Relaxed structures from a DFT study of these cases:
- a layer of atomic O on the Co/Si-terminated CoSi(100) surface; 10.3 O atoms/nm²
- subsurface interstitial O under the Co/Si-terminated CoSi(100) surface
- inward diffusion of O at the Co/Si-terminated CoSi(100) surface
- outward diffusion of O at the Co/Si-terminated CoSi(100) surface
- the transition state for diffusion of O into the Co/Si-terminated CoSi(100) surface

They can include metastable forms, forms that only their symmetry keeps from distorting, and reference structures, such as a clean host or a free molecule. Many lattices were held, and may come from another functional. Learned potentials proposed many of the starting structures, and made any amorphous part.

A slab (40 Co, 8 O and 40 Si atoms), relaxed in rev-vdW-DF2 with the first 24 atoms held:
88
Lattice="8.833 0 0 0 8.833 0 0 0 23.3" pbc="T T F"
Co 3.776 1.568 5.5
Co 8.193 1.568 5.5
Co 3.776 5.985 5.5
Co 8.193 5.985 5.5
Si 2.903 3.722 5.555
Si 7.319 3.722 5.555
Si 2.903 8.139 5.555
Si 7.319 8.139 5.555
Si 1.514 1.514 6.374
Si 5.93 1.514 6.374
Co 0.64 3.776 6.428
Co 5.056 3.776 6.428
Si 1.514 5.93 6.374
Si 5.93 5.93 6.374
Co 0.64 8.193 6.428
Co 5.056 8.193 6.428
Co 2.848 2.848 7.708
Co 7.265 2.848 7.708
Co 2.848 7.265 7.708
Co 7.265 7.265 7.708
Si 3.722 0.695 7.763
Si 8.139 0.695 7.763
Si 3.722 5.111 7.763
Si 8.139 5.111 7.763
Co 1.573 0.631 8.632
Co 5.989 0.631 8.632
Si 0.687 2.892 8.562
Si 5.104 2.892 8.562
Co 1.573 5.048 8.632
Co 5.989 5.048 8.632
Si 0.687 7.308 8.562
Si 5.104 7.308 8.562
Co 3.779 1.554 9.926
Co 8.195 1.554 9.926
Co 3.779 5.97 9.926
Co 8.195 5.97 9.926
Si 2.905 3.711 9.967
Si 7.321 3.711 9.967
Si 2.905 8.127 9.967
Si 7.321 8.127 9.967
Si 1.517 1.504 10.781
Si 5.934 1.504 10.781
Co 0.641 3.771 10.836
Co 5.057 3.771 10.836
Si 1.517 5.92 10.781
Si 5.934 5.92 10.781
Co 0.641 8.188 10.836
Co 5.057 8.188 10.836
Co 2.848 2.827 12.111
Co 7.265 2.827 12.111
Co 2.848 7.243 12.111
Co 7.264 7.243 12.111
Si 3.723 0.674 12.201
Si 8.139 0.674 12.201
Si 3.723 5.09 12.201
Si 8.139 5.09 12.201
Si 0.705 2.864 12.957
Si 5.121 2.864 12.957
Si 0.705 7.28 12.957
Si 5.121 7.28 12.957
Co 1.565 0.631 13.09
Co 5.981 0.631 13.09
Co 1.565 5.048 13.09
Co 5.981 5.048 13.09
Co 3.757 1.604 14.386
Co 8.174 1.605 14.386
Co 3.757 6.021 14.386
Co 8.174 6.021 14.386
Si 2.866 3.708 14.489
Si 7.282 3.708 14.489
Si 2.866 8.124 14.489
Si 7.282 8.124 14.489
Co 0.579 3.628 15.079
Co 4.995 3.628 15.079
Co 0.579 8.045 15.079
Co 4.995 8.045 15.079
Si 1.696 1.318 15.319
Si 6.113 1.318 15.319
Si 1.696 5.735 15.319
Si 6.113 5.735 15.319
O 0.413 2.016 16.103
O 4.829 2.016 16.103
O 2.139 4.267 16.099
O 6.555 4.267 16.099
O 0.413 6.432 16.103
O 4.829 6.432 16.103
O 2.139 8.683 16.099
O 6.555 8.683 16.099

A slab (40 Co, 8 O and 40 Si atoms), relaxed in rev-vdW-DF2 with the first 24 atoms held:
88
Lattice="8.833 0 0 0 8.833 0 0 0 23.3" pbc="T T F"
Co 3.776 1.568 5.5
Co 8.193 1.568 5.5
Co 3.776 5.985 5.5
Co 8.193 5.985 5.5
Si 2.903 3.722 5.555
Si 7.319 3.722 5.555
Si 2.903 8.139 5.555
Si 7.319 8.139 5.555
Si 1.514 1.514 6.374
Si 5.93 1.514 6.374
Co 0.64 3.776 6.428
Co 5.056 3.776 6.428
Si 1.514 5.93 6.374
Si 5.93 5.93 6.374
Co 0.64 8.193 6.428
Co 5.056 8.193 6.428
Co 2.848 2.848 7.708
Co 7.265 2.848 7.708
Co 2.848 7.265 7.708
Co 7.265 7.265 7.708
Si 3.722 0.695 7.763
Si 8.139 0.695 7.763
Si 3.722 5.111 7.763
Si 8.139 5.111 7.763
Co 1.575 0.635 8.636
Co 5.988 0.629 8.629
Si 0.687 2.894 8.562
Si 5.104 2.89 8.561
Co 5.988 5.045 8.629
Co 1.575 5.052 8.636
Si 0.687 7.311 8.562
Si 5.104 7.306 8.561
Co 3.777 1.56 9.929
Co 8.195 1.551 9.922
Co 3.777 5.977 9.929
Co 8.195 5.968 9.922
Si 2.899 3.714 9.971
Si 7.321 3.708 9.966
Si 2.899 8.13 9.971
Si 7.321 8.124 9.966
Si 1.514 1.522 10.786
Si 5.941 1.491 10.777
Co 0.64 3.779 10.834
Co 5.058 3.759 10.835
Si 1.514 5.939 10.786
Si 5.941 5.908 10.777
Co 0.64 8.195 10.834
Co 5.058 8.176 10.835
Co 7.26 2.813 12.111
Co 2.848 2.853 12.14
Co 7.26 7.23 12.111
Co 2.848 7.269 12.14
Si 3.737 0.686 12.175
Si 8.14 0.671 12.212
Si 3.737 5.103 12.175
Si 8.14 5.087 12.212
Si 5.117 2.832 12.955
Si 0.678 2.909 12.967
Si 5.117 7.248 12.955
Si 0.678 7.326 12.967
Co 5.995 0.593 13.084
Co 1.579 0.704 13.053
Co 5.995 5.009 13.084
Co 1.579 5.121 13.053
Co 3.771 1.492 14.383
Co 8.184 1.584 14.404
Si 2.907 3.797 14.414
Co 3.771 5.908 14.383
Co 8.184 6 14.404
Si 2.907 8.213 14.414
Si 7.203 3.613 14.53
Si 7.203 8.03 14.53
Co 0.459 3.877 15.003
Co 0.459 8.293 15.003
Co 4.98 3.583 15.083
Co 4.98 8 15.083
Si 1.685 1.708 15.219
Si 1.685 6.124 15.219
Si 6.093 1.296 15.32
Si 6.093 5.712 15.32
O 2.068 3.228 15.909
O 2.068 7.644 15.909
O 0.404 1.075 16.052
O 4.792 1.987 16.093
O 6.505 4.264 16.127
O 0.404 5.492 16.053
O 4.792 6.404 16.093
O 6.505 8.681 16.127

A slab (40 Co, 8 O and 40 Si atoms), relaxed in rev-vdW-DF2 with the first 24 atoms held:
88
Lattice="8.833 0 0 0 8.833 0 0 0 23.3" pbc="T T F"
Co 3.776 1.568 5.5
Co 8.193 1.568 5.5
Co 3.776 5.985 5.5
Co 8.193 5.985 5.5
Si 2.903 3.722 5.555
Si 7.319 3.722 5.555
Si 2.903 8.139 5.555
Si 7.319 8.139 5.555
Si 1.514 1.514 6.374
Si 5.93 1.514 6.374
Co 0.64 3.776 6.428
Co 5.056 3.776 6.428
Si 1.514 5.93 6.374
Si 5.93 5.93 6.374
Co 0.64 8.193 6.428
Co 5.056 8.193 6.428
Co 2.848 2.848 7.708
Co 7.265 2.848 7.708
Co 2.848 7.265 7.708
Co 7.265 7.265 7.708
Si 3.722 0.695 7.763
Si 8.139 0.695 7.763
Si 3.722 5.111 7.763
Si 8.139 5.111 7.763
Co 1.579 0.632 8.637
Co 5.985 0.631 8.628
Si 0.692 2.893 8.564
Si 5.101 2.892 8.565
Co 1.579 5.048 8.637
Co 5.985 5.048 8.628
Si 0.692 7.31 8.564
Si 5.101 7.309 8.565
Co 3.776 1.559 9.933
Co 8.198 1.552 9.911
Co 3.776 5.975 9.933
Co 8.198 5.969 9.911
Si 2.9 3.709 9.983
Si 7.322 3.712 9.959
Si 2.9 8.125 9.983
Si 7.322 8.128 9.959
Si 1.515 1.508 10.794
Si 5.934 1.497 10.777
Co 0.643 3.758 10.825
Si 1.515 5.925 10.794
Si 5.934 5.914 10.777
Co 0.643 8.174 10.825
Co 5.05 3.772 10.85
Co 5.05 8.188 10.85
Co 7.244 2.834 12.081
Co 7.244 7.25 12.081
Si 3.728 0.676 12.217
Si 8.138 0.675 12.169
Co 2.87 2.826 12.155
Si 3.728 5.092 12.217
Si 8.138 5.091 12.169
Co 2.87 7.242 12.155
Co 1.56 0.653 13.014
Si 5.125 2.843 12.98
Si 0.712 2.907 12.997
Co 1.56 5.07 13.014
Si 0.712 7.323 12.997
Si 5.126 7.259 12.98
Co 5.997 0.614 13.08
Co 5.996 5.03 13.08
Co 8.168 1.63 14.273
Co 8.169 6.046 14.273
Si 2.823 3.756 14.42
Si 2.823 8.172 14.42
Co 3.821 1.515 14.458
Si 7.331 3.697 14.513
Co 3.821 5.931 14.458
Si 7.331 8.113 14.512
Co 4.971 3.644 15.062
Co 4.971 8.06 15.062
Co 0.583 3.801 15.18
Co 0.582 8.217 15.18
Si 6.214 1.329 15.316
Si 6.214 5.746 15.316
O 2.372 2.475 15.582
O 2.373 6.889 15.581
Si 0.921 1.602 15.828
Si 0.921 6.02 15.83
O 4.91 2.029 16.052
O 6.543 4.258 16.077
O 4.91 6.446 16.052
O 6.543 8.674 16.077
O 1.047 0.363 16.832
O 1.046 4.78 16.831

A slab (40 Co, 8 O and 40 Si atoms), relaxed in rev-vdW-DF2 with the first 24 atoms held:
88
Lattice="8.833 0 0 0 8.833 0 0 0 23.3" pbc="T T F"
Co 3.776 1.568 5.5
Co 8.193 1.568 5.5
Co 3.776 5.985 5.5
Co 8.193 5.985 5.5
Si 2.903 3.722 5.555
Si 7.319 3.722 5.555
Si 2.903 8.139 5.555
Si 7.319 8.139 5.555
Si 1.514 1.514 6.374
Si 5.93 1.514 6.374
Co 0.64 3.776 6.428
Co 5.056 3.776 6.428
Si 1.514 5.93 6.374
Si 5.93 5.93 6.374
Co 0.64 8.193 6.428
Co 5.056 8.193 6.428
Co 2.848 2.848 7.708
Co 7.265 2.848 7.708
Co 2.848 7.265 7.708
Co 7.265 7.265 7.708
Si 3.722 0.695 7.763
Si 8.139 0.695 7.763
Si 3.722 5.111 7.763
Si 8.139 5.111 7.763
Co 1.574 0.634 8.635
Co 5.99 0.633 8.631
Si 0.689 2.894 8.567
Si 5.103 2.891 8.566
Co 1.575 5.043 8.634
Co 5.991 5.046 8.63
Si 0.69 7.309 8.564
Si 5.102 7.31 8.562
Co 3.783 1.548 9.925
Co 8.2 1.557 9.925
Co 3.775 5.968 9.923
Co 8.206 5.967 9.917
Si 2.909 3.71 9.972
Si 7.324 3.705 9.969
Si 2.902 8.122 9.969
Si 7.329 8.135 9.956
Si 1.515 1.507 10.795
Si 5.934 1.493 10.793
Co 5.063 3.773 10.833
Si 1.521 5.906 10.792
Si 5.922 5.922 10.768
Co 0.648 8.199 10.834
Co 5.049 8.19 10.841
Co 0.643 3.764 10.868
Co 2.842 2.827 12.096
Co 7.242 2.819 12.115
Co 2.829 7.235 12.118
Co 7.237 7.255 12.06
Si 3.703 0.66 12.189
Si 8.144 0.683 12.217
Si 3.71 5.076 12.232
Si 8.125 5.085 12.16
Si 0.69 7.304 12.942
Si 0.763 2.867 13.045
Si 5.098 2.902 12.978
Si 5.11 7.287 12.971
Co 1.557 0.645 13.131
Co 6.026 0.575 13.101
Co 1.607 4.987 13.124
Co 5.952 5.067 13.059
Co 3.909 1.535 14.23
Co 8.159 6.029 14.214
Co 8.129 1.644 14.373
Si 7.251 3.758 14.412
Co 3.73 6.048 14.407
Si 2.849 8.183 14.55
Si 7.311 8.124 14.565
Si 2.856 3.902 14.931
Co 0.603 7.964 15.12
Co 4.965 8.062 15.129
Co 5.095 3.614 15.176
Co 0.438 3.689 15.175
Si 1.41 5.944 15.224
Si 6.136 5.825 15.267
Si 1.471 1.311 15.432
Si 6.008 1.336 15.405
O 2.754 2.344 15.662
O 6.665 4.435 16.066
O 4.831 6.446 16.095
O 2.084 8.735 16.149
O 6.56 8.685 16.11
O 0.168 2.032 16.15
O 1.85 4.634 16.247
O 5.362 2.32 16.514

A slab (40 Co, 8 O and 40 Si atoms), relaxed in rev-vdW-DF2 with the first 24 atoms held:
88
Lattice="8.833 0 0 0 8.833 0 0 0 23.3" pbc="T T F"
Co 3.776 1.568 5.5
Co 8.193 1.568 5.5
Co 3.776 5.985 5.5
Co 8.193 5.985 5.5
Si 2.903 3.722 5.555
Si 7.319 3.722 5.555
Si 2.903 8.139 5.555
Si 7.319 8.139 5.555
Si 1.514 1.514 6.374
Si 5.93 1.514 6.374
Co 0.64 3.776 6.428
Co 5.056 3.776 6.428
Si 1.514 5.93 6.374
Si 5.93 5.93 6.374
Co 0.64 8.193 6.428
Co 5.056 8.193 6.428
Co 2.848 2.848 7.708
Co 7.265 2.848 7.708
Co 2.848 7.265 7.708
Co 7.265 7.265 7.708
Si 3.722 0.695 7.763
Si 8.139 0.695 7.763
Si 3.722 5.111 7.763
Si 8.139 5.111 7.763
Co 1.575 0.631 8.632
Co 5.989 0.629 8.634
Si 0.685 2.89 8.562
Si 5.104 2.891 8.563
Co 1.575 5.047 8.63
Co 5.99 5.049 8.634
Si 0.688 7.31 8.563
Si 5.106 7.311 8.565
Co 3.787 1.549 9.927
Co 8.191 1.548 9.927
Co 3.782 5.976 9.921
Co 8.193 5.969 9.918
Si 2.907 3.711 9.96
Si 7.315 3.701 9.965
Si 2.911 8.129 9.972
Si 7.321 8.13 9.976
Si 1.509 1.503 10.779
Si 5.936 1.492 10.792
Co 0.632 3.759 10.829
Co 5.062 3.779 10.834
Si 1.519 5.918 10.774
Si 5.932 5.93 10.788
Co 0.643 8.194 10.831
Co 5.062 8.188 10.868
Co 2.838 2.821 12.083
Co 7.243 2.811 12.115
Co 2.839 7.251 12.115
Co 7.255 7.253 12.117
Si 3.718 0.673 12.207
Si 8.123 0.665 12.241
Si 3.733 5.097 12.186
Si 8.117 5.074 12.155
Si 5.102 2.869 12.944
Si 0.68 7.313 12.944
Si 0.686 2.862 12.975
Co 1.592 4.993 13.01
Si 5.181 7.287 13.026
Co 1.542 0.665 13.079
Co 5.989 5.048 13.126
Co 5.989 0.621 13.158
Co 8.319 5.918 14.223
Co 3.737 6.04 14.32
Co 3.694 1.656 14.355
Si 2.867 8.153 14.434
Co 8.155 1.624 14.451
Si 7.254 3.75 14.528
Si 2.791 3.799 14.529
Si 7.328 8.153 14.83
Co 4.916 3.636 15.057
Co 0.534 3.657 15.141
Co 0.721 7.93 15.126
Co 4.928 8.051 15.135
Si 1.548 5.872 15.196
Si 1.676 1.326 15.325
Si 6.01 1.416 15.32
Si 5.905 5.706 15.441
O 7.257 6.642 15.734
O 0.414 2.035 16.126
O 4.679 2.065 16.088
O 6.467 4.236 16.108
O 2.034 4.465 16.102
O 2.158 8.746 16.139
O 6.397 0.039 16.219
O 4.601 6.435 16.15

A slab (40 Co, 8 O and 40 Si atoms), relaxed in rev-vdW-DF2 with the first 24 atoms held:
88
Lattice="8.833 0 0 0 8.833 0 0 0 23.3" pbc="T T F"
Co 3.776 1.568 5.5
Co 8.193 1.568 5.5
Co 3.776 5.985 5.5
Co 8.193 5.985 5.5
Si 2.903 3.722 5.555
Si 7.319 3.722 5.555
Si 2.903 8.139 5.555
Si 7.319 8.139 5.555
Si 1.514 1.514 6.374
Si 5.93 1.514 6.374
Co 0.64 3.776 6.428
Co 5.056 3.776 6.428
Si 1.514 5.93 6.374
Si 5.93 5.93 6.374
Co 0.64 8.193 6.428
Co 5.056 8.193 6.428
Co 2.848 2.848 7.708
Co 7.265 2.848 7.708
Co 2.848 7.265 7.708
Co 7.265 7.265 7.708
Si 3.722 0.695 7.763
Si 8.139 0.695 7.763
Si 3.722 5.111 7.763
Si 8.139 5.111 7.763
Co 1.577 0.631 8.634
Co 5.988 0.633 8.63
Si 0.689 2.89 8.567
Si 5.103 2.889 8.567
Co 1.579 5.045 8.634
Co 5.992 5.044 8.626
Si 0.693 7.314 8.563
Si 5.103 7.313 8.568
Co 3.782 1.548 9.928
Co 8.206 1.55 9.928
Co 3.777 5.973 9.918
Co 8.21 5.97 9.903
Si 2.906 3.708 9.974
Si 7.324 3.703 9.969
Si 2.906 8.129 9.987
Si 7.333 8.142 9.955
Si 1.505 1.494 10.802
Si 5.934 1.486 10.793
Co 0.638 3.771 10.834
Co 5.058 3.759 10.831
Si 1.517 5.931 10.784
Si 5.929 5.914 10.761
Co 0.645 8.205 10.838
Co 5.055 8.183 10.855
Co 7.259 7.247 12.034
Co 2.829 2.807 12.101
Co 7.264 2.798 12.102
Co 2.818 7.242 12.125
Si 3.71 0.652 12.231
Si 3.736 5.101 12.209
Si 8.136 5.107 12.19
Si 8.121 0.619 12.323
Si 0.719 2.889 12.97
Si 5.122 2.875 12.959
Co 1.574 5.045 13.038
Co 5.994 5.027 12.988
Si 0.612 7.3 12.973
Si 5.231 7.257 13.007
Co 5.939 0.634 13.073
Co 1.587 0.602 13.166
Co 3.79 6.022 14.344
Co 3.723 1.689 14.36
Co 8.199 1.728 14.378
Co 8.067 6.021 14.356
Si 7.213 3.802 14.49
Si 2.776 3.84 14.594
Si 2.974 8.184 14.724
Co 4.91 3.628 15.099
Co 0.515 3.757 15.127
Co 5.128 7.883 15.102
Co 0.673 8.022 15.119
Si 1.502 5.98 15.154
Si 6.187 1.161 15.262
Si 1.682 1.398 15.336
O 4.876 1.956 15.957
Si 6.459 5.672 16.028
O 4.868 6.183 15.977
O 0.387 2.112 16.087
O 1.963 4.611 16.12
O 2.171 0.024 16.221
O 6.492 4.013 16.185
Si 7.782 7.621 16.278
O 6.482 8.731 16.37
O 7.188 6.448 17.321

A slab (40 Co, 8 O and 40 Si atoms), relaxed in rev-vdW-DF2 with the first 24 atoms held:
88
Lattice="8.833 0 0 0 8.833 0 0 0 23.3" pbc="T T F"
Co 3.776 1.568 5.5
Co 8.193 1.568 5.5
Co 3.776 5.985 5.5
Co 8.193 5.985 5.5
Si 2.903 3.722 5.555
Si 7.319 3.722 5.555
Si 2.903 8.139 5.555
Si 7.319 8.139 5.555
Si 1.514 1.514 6.374
Si 5.93 1.514 6.374
Co 0.64 3.776 6.428
Co 5.056 3.776 6.428
Si 1.514 5.93 6.374
Si 5.93 5.93 6.374
Co 0.64 8.193 6.428
Co 5.056 8.193 6.428
Co 2.848 2.848 7.708
Co 7.265 2.848 7.708
Co 2.848 7.265 7.708
Co 7.265 7.265 7.708
Si 3.722 0.695 7.763
Si 8.139 0.695 7.763
Si 3.722 5.111 7.763
Si 8.139 5.111 7.763
Co 1.574 0.633 8.635
Co 5.988 0.633 8.63
Si 0.69 2.892 8.566
Si 5.102 2.89 8.564
Co 1.575 5.042 8.635
Co 5.99 5.047 8.629
Si 0.692 7.309 8.562
Si 5.1 7.31 8.563
Co 3.781 1.547 9.928
Co 8.201 1.555 9.925
Co 3.772 5.969 9.927
Co 8.205 5.97 9.913
Si 2.905 3.707 9.975
Si 7.323 3.705 9.964
Si 2.904 8.126 9.973
Si 7.327 8.134 9.953
Si 1.519 1.504 10.799
Si 5.931 1.496 10.786
Co 5.055 3.772 10.828
Si 1.524 5.912 10.791
Si 5.922 5.926 10.764
Co 0.649 8.195 10.832
Co 5.05 8.193 10.839
Co 0.645 3.764 10.858
Co 2.865 2.806 12.104
Co 7.247 2.817 12.108
Si 8.13 5.091 12.144
Co 2.834 7.245 12.128
Co 7.245 7.264 12.068
Si 3.716 0.657 12.231
Si 8.146 0.679 12.2
Si 3.714 5.077 12.242
Si 5.088 2.882 12.949
Si 0.695 7.304 12.946
Si 0.763 2.884 13.023
Co 5.959 5.076 13.032
Si 5.109 7.275 12.963
Co 1.565 0.643 13.144
Co 5.998 0.595 13.1
Co 1.606 5.002 13.123
Co 8.157 5.995 14.219
Co 3.94 1.545 14.401
Co 8.163 1.639 14.359
Si 7.254 3.75 14.38
Co 3.728 6.063 14.424
Si 7.303 8.049 14.496
Si 2.842 8.191 14.606
Si 2.799 3.957 14.924
Co 5.004 3.712 15.037
Co 0.582 7.98 15.117
Co 5 8.036 15.108
Co 0.421 3.708 15.17
Si 1.385 5.966 15.235
Si 6.199 1.28 15.317
Si 6.147 5.777 15.291
Si 1.381 1.284 15.479
O 2.617 2.377 15.576
O 6.581 4.301 16.04
O 5.004 2.103 16.067
O 4.848 6.436 16.105
O 6.583 8.657 16.11
O 0.108 2.059 16.189
O 2.062 8.749 16.204
O 1.825 4.671 16.271

A slab (40 Co, 8 O and 40 Si atoms), relaxed in rev-vdW-DF2 with the first 24 atoms held:
88
Lattice="8.833 0 0 0 8.833 0 0 0 23.3" pbc="T T F"
Co 3.776 1.568 5.5
Co 8.193 1.568 5.5
Co 3.776 5.985 5.5
Co 8.193 5.985 5.5
Si 2.903 3.722 5.555
Si 7.319 3.722 5.555
Si 2.903 8.139 5.555
Si 7.319 8.139 5.555
Si 1.514 1.514 6.374
Si 5.93 1.514 6.374
Co 0.64 3.776 6.428
Co 5.056 3.776 6.428
Si 1.514 5.93 6.374
Si 5.93 5.93 6.374
Co 0.64 8.193 6.428
Co 5.056 8.193 6.428
Co 2.848 2.848 7.708
Co 7.265 2.848 7.708
Co 2.848 7.265 7.708
Co 7.265 7.265 7.708
Si 3.722 0.695 7.763
Si 8.139 0.695 7.763
Si 3.722 5.111 7.763
Si 8.139 5.111 7.763
Co 1.576 0.631 8.635
Co 5.991 0.632 8.628
Si 0.692 2.895 8.567
Si 5.104 2.892 8.565
Co 1.577 5.044 8.636
Co 5.99 5.048 8.634
Si 0.69 7.307 8.566
Si 5.102 7.31 8.564
Co 3.785 1.55 9.924
Co 8.199 1.554 9.911
Co 3.778 5.971 9.923
Co 8.193 5.969 9.92
Si 2.907 3.708 9.978
Si 7.331 3.709 9.962
Si 2.904 8.129 9.974
Si 7.322 8.124 9.965
Si 1.513 1.5 10.789
Si 5.93 1.5 10.783
Co 5.056 3.78 10.834
Si 1.506 5.912 10.796
Si 5.922 5.922 10.786
Co 0.637 8.158 10.838
Co 5.06 8.19 10.831
Co 0.654 3.76 10.859
Co 2.866 2.818 12.118
Co 7.268 2.824 12.09
Co 2.817 7.243 12.097
Co 7.225 7.248 12.1
Si 3.728 0.652 12.247
Si 8.124 0.666 12.161
Si 3.711 5.097 12.22
Si 8.116 5.078 12.16
Co 1.504 0.64 12.939
Si 5.181 2.898 12.946
Si 0.736 2.839 13.036
Si 5.062 7.298 12.973
Co 6 0.58 13.076
Co 1.56 4.997 13.077
Co 5.97 5.048 13.099
Si 0.73 7.325 13.07
Co 8.131 5.952 14.239
Co 8.163 1.54 14.311
Co 3.925 1.784 14.344
Co 3.683 6.096 14.35
Si 7.304 8.078 14.493
Si 7.386 3.675 14.579
Si 2.886 3.855 14.599
O 2.301 0.838 14.769
Co 5.079 3.667 15.119
Co 4.878 8.078 15.1
Si 1.392 5.789 15.229
Si 6.144 1.337 15.305
Co 0.668 3.491 15.31
Si 6.155 5.744 15.335
Si 2.67 8.038 15.258
Co 0.418 7.722 15.462
Si 0.953 1.072 15.912
O 6.444 8.651 16.05
O 4.885 2.071 16.12
O 6.587 4.295 16.145
O 2.118 4.532 16.143
O 4.871 6.457 16.101
O 1.723 8.502 16.696
O 0.957 2.389 16.815

A slab (40 Co, 8 O and 40 Si atoms), relaxed in rev-vdW-DF2 with the first 24 atoms held:
88
Lattice="8.833 0 0 0 8.833 0 0 0 23.3" pbc="T T F"
Co 3.776 1.568 5.5
Co 8.193 1.568 5.5
Co 3.776 5.985 5.5
Co 8.193 5.985 5.5
Si 2.903 3.722 5.555
Si 7.319 3.722 5.555
Si 2.903 8.139 5.555
Si 7.319 8.139 5.555
Si 1.514 1.514 6.374
Si 5.93 1.514 6.374
Co 0.64 3.776 6.428
Co 5.056 3.776 6.428
Si 1.514 5.93 6.374
Si 5.93 5.93 6.374
Co 0.64 8.193 6.428
Co 5.056 8.193 6.428
Co 2.848 2.848 7.708
Co 7.265 2.848 7.708
Co 2.848 7.265 7.708
Co 7.265 7.265 7.708
Si 3.722 0.695 7.763
Si 8.139 0.695 7.763
Si 3.722 5.111 7.763
Si 8.139 5.111 7.763
Co 1.572 0.628 8.63
Co 5.992 0.629 8.637
Si 0.684 2.893 8.564
Si 5.107 2.89 8.564
Co 1.573 5.05 8.631
Co 5.991 5.051 8.629
Si 0.688 7.309 8.566
Si 5.105 7.313 8.567
Co 3.787 1.544 9.918
Co 8.189 1.548 9.929
Si 2.913 3.717 9.943
Co 3.778 5.976 9.927
Co 8.201 5.967 9.918
Si 7.319 3.702 9.967
Si 2.904 8.121 9.975
Si 7.326 8.129 9.973
Si 1.502 1.498 10.77
Si 5.93 1.49 10.806
Co 0.632 3.766 10.846
Co 5.07 3.779 10.821
Si 1.52 5.915 10.793
Si 5.933 5.926 10.775
Co 0.648 8.19 10.848
Co 5.054 8.18 10.869
Co 2.794 2.849 12.036
Co 7.261 2.807 12.118
Co 2.852 7.236 12.143
Co 7.251 7.247 12.094
Si 3.68 0.684 12.154
Si 3.708 5.071 12.191
Si 8.137 5.08 12.167
Si 8.13 0.659 12.25
Si 0.716 2.841 13.01
Si 5.118 2.933 12.969
Si 0.678 7.292 12.971
Si 5.15 7.254 13.025
Co 1.569 0.606 13.104
Co 5.989 0.599 13.116
Co 1.575 4.998 13.069
Co 5.995 5.022 13.068
Co 3.612 1.824 14.177
Co 8.19 5.996 14.248
Si 7.246 3.617 14.427
Co 3.757 5.926 14.356
Co 8.164 1.522 14.512
Si 2.81 7.958 14.494
Si 2.853 3.826 14.736
Si 7.345 8.075 14.692
O 4.963 0.751 14.891
Co 0.501 3.643 15.142
Co 0.676 7.916 15.214
Si 1.768 1.315 15.296
Co 5.074 3.534 15.296
Si 6.168 5.73 15.26
Si 1.432 5.849 15.252
Co 4.951 7.817 15.336
Si 6.265 1.335 15.842
O 6.727 4.325 16.034
O 0.486 1.991 16.101
O 4.801 6.144 16.13
O 2.266 8.722 16.091
O 1.959 4.477 16.191
O 6.591 8.525 16.296
O 5.434 2.344 16.774

A slab (40 Co, 8 O and 40 Si atoms), relaxed in rev-vdW-DF2 with the first 24 atoms held:
88
Lattice="8.833 0 0 0 8.833 0 0 0 23.3" pbc="T T F"
Co 3.776 1.568 5.5
Co 8.193 1.568 5.5
Co 3.776 5.985 5.5
Co 8.193 5.985 5.5
Si 2.903 3.722 5.555
Si 7.319 3.722 5.555
Si 2.903 8.139 5.555
Si 7.319 8.139 5.555
Si 1.514 1.514 6.374
Si 5.93 1.514 6.374
Co 0.64 3.776 6.428
Co 5.056 3.776 6.428
Si 1.514 5.93 6.374
Si 5.93 5.93 6.374
Co 0.64 8.193 6.428
Co 5.056 8.193 6.428
Co 2.848 2.848 7.708
Co 7.265 2.848 7.708
Co 2.848 7.265 7.708
Co 7.265 7.265 7.708
Si 3.722 0.695 7.763
Si 8.139 0.695 7.763
Si 3.722 5.111 7.763
Si 8.139 5.111 7.763
Co 1.574 0.63 8.637
Co 5.991 0.632 8.636
Si 0.687 2.889 8.566
Si 5.102 2.89 8.562
Co 1.574 5.047 8.635
Co 5.992 5.046 8.628
Si 0.691 7.314 8.565
Si 5.105 7.31 8.563
Co 3.78 1.552 9.925
Co 8.194 1.552 9.933
Co 3.781 5.971 9.921
Co 8.196 5.973 9.905
Si 2.903 3.71 9.966
Si 7.318 3.698 9.97
Si 2.908 8.129 9.978
Si 7.337 8.137 9.963
Si 1.507 1.499 10.799
Si 5.924 1.501 10.795
Co 0.632 3.732 10.844
Co 5.063 3.765 10.82
Si 1.514 5.922 10.778
Si 5.933 5.924 10.769
Co 5.056 8.2 10.835
Co 0.661 8.187 10.859
Co 2.826 2.826 12.088
Co 7.235 2.8 12.125
Si 8.12 5.081 12.128
Co 2.875 7.245 12.133
Co 7.292 7.258 12.084
Si 3.711 0.689 12.225
Si 8.146 0.671 12.221
Si 3.725 5.067 12.208
Co 1.497 5.037 12.909
Si 5.214 7.324 12.932
Si 5.032 2.89 12.974
Co 5.998 4.997 13.03
Si 0.729 7.26 13.003
Co 1.558 0.636 13.14
Co 5.978 0.65 13.128
Si 0.756 2.893 13.099
Co 8.136 5.935 14.275
Co 4.001 6.141 14.298
Co 8.154 1.575 14.392
Co 3.657 1.672 14.397
Si 7.226 3.678 14.403
Si 2.943 8.158 14.5
Si 7.391 8.077 14.55
O 2.362 5.23 14.676
Co 4.871 3.66 15.122
Co 5.123 8.038 15.123
Co 0.711 7.825 15.204
Si 6.146 5.739 15.303
Si 1.643 1.243 15.371
Si 6.112 1.285 15.354
Co 0.313 3.525 15.41
Si 2.672 3.672 15.371
Si 1.02 5.725 15.724
O 6.482 4.218 16.035
O 4.879 2.045 16.138
O 4.89 6.45 16.139
O 2.196 8.644 16.147
O 0.296 1.786 16.171
O 6.615 8.689 16.162
O 1.605 4.352 16.68
